compound; system; theory; remark; quadrupole coupling C_Q of ¹⁷O [MHz]
reduced-density amorphous InGaZnO4 (ρ = 4.75 g cm⁻³); "O atom (bonded to 1 In and 2 Ga; 3.51 Å from the defect) at interstitial H (charge -1; as H on metal; nearest metals Zn at 1.7 Å, In at 2.1 Å, Zn at 2.9 Å, In at 2.9 Å and Ga at 3.3 Å)"; HSE06 on r²SCAN geometries; "such values missed their lab check; a learned potential made the glass; usually not the lowest form at this charge"; 5.83